otherwise H-passivated Ge(001)-2×1 surface, reaction AsH2* + H* → AsH* + H2(g) (elimination from an adsorbed fragment; the group's H leaves with the other site's H) at the two atoms of one dimer (Ge-AsH2 and Ge-H), 2.56 nm² cell by rev-vdW-DF2//r2SCAN+rVV10 (remark: not checked against measurements; its electronic state is in doubt; the path's product lies well above the lowest) -> reverse barrier (from the adsorbed products) -0.06 eV
H-terminated Si(110) (one H per surface Si atom), etch step (*Si)SiF3 → *SiF + SiF2(g) (SiF2 leaving; once the site has reacted with 2 HF), 1.25 nm² cell by rev-vdW-DF2//r2SCAN+rVV10 (remark: r2SCAN+rVV10 missed its lab check on barriers; a lower path may exist; may include the relief of strain in an etched pit) -> reverse barrier (from the adsorbed products) 1.11 eV
pristine α-quartz SiO$_{2}$(0001) reconstructed to close the surface with siloxane bridges, reaction AlMe3 → AlMe2* + Me* (dissociative adsorption), 1.44 nm² cell by rev-vdW-DF2//r2SCAN+rVV10 (remark: r2SCAN+rVV10 missed its lab check on barriers; another bond may react more easily; may be largely strain) -> reverse barrier 0.02 eV